Calculated properties

According to TASK, a neutral S monovacancy (V_S) (4-fold site) in picotpaulite (Fe2TlS3) (24-atom cell) (remark: doubtful: the cells may be in different spin or electronic states, so their differences needn't come from the stated change) has a cell spin magnetic moment of 30.4 μ_B.

According to DFT-r2SCAN, tetragonal Rh4Pt5Zn (P4/mmm) has a density of states N(E) averaged over approximately E_F ± 0.2 eV of 1.418 states/eV per atom.

At the DFT (LDA) level, the (0 1 0) face of orthorhombic ordered Mg0.5Zn0.5Te (Pna2_1) (8.9 Å film) shows an ionization energy of 5.79 eV.

According to DFT-PBEsol, orthorhombic Y3Pt (Pnma) has a formation energy per atom of -0.69 eV per atom.

According to r²SCAN+SOC, rhombohedral Hf2RhAl3 (R-3m) has a density of states N(E) averaged over approximately E_F ± 0.4 eV of 0.674 states/eV per atom.

According to HISS, tetragonal Y8InSe4 (I4/m) has a density of states N(E) averaged over approximately E_F ± 0.4 eV of 0.457 states/eV per atom.

According to PET-OMAD-S (machine-learned potential), a neutral Zn vacancy (11-fold site) in Au6Zn8Sn (R-3) (30-atom cell, from the pure elements) has an E_form of 0.83 eV.

At the OFR2 level, a neutral Ir-on-Rh antisite in ScIrRh6 (Fm-3m) (32-atom cell, from the pure elements) (remark: doubtful: it includes the strain energy of another functional's geometry) shows an E_form of -0.06 eV.